{"compound": "Cu3TaS4(110) covered by GeSb2Te4(0001)", "method": "r2SCAN+rVV10 with HSE06 band edges", "remark": "this method missed its lab check", "conduction band offset (GeSb2Te4 relative to Cu3TaS4) [eV]": -2.06}
{"compound": "Fm-3m MgSe(100) on Pnma PbBr2(001)", "method": "r2SCAN+rVV10 with HSE06 band edges", "remark": "this method missed its lab check", "conduction band offset (MgSe relative to PbBr2) [eV]": 0.64}